formula  space group  case  functional  result
HfZrCoAs  P21/m  -  r2SCAN meta-GGA  density of states within about 0.2 eV of the Fermi level 0.641 states/eV per atom
VZnO₃  Pnma, orthorhombic  (100) facet, 5.1 Å thin film  GGA-PBEsol  density of states within about 0.2 eV of the Fermi level 0.496 states/eV per atom; spin polarisation near the Fermi level 99.83 %; largest spin moment on one atom 0.760 μB